First-principles data

Calculations on Mo3RuIrPt [Amm2] with r2SCAN meta-GGA yield a lattice constant a of 8.947 Å, a lattice constant b of 2.760 Å, a lattice constant c of 14.46 Å, a density of 14.45 g/cm³, a mean distance to the nearest neighbour of 2.727 Å and a shortest distance from Pt to its first shell of neighbours of 2.750 Å.